HISS+SOC run on Ti2IrAg intermetallic (P4/mmm, no. 123), at the lattice parameters of Sc2IrAg finished: calculated band gap = 0.0 eV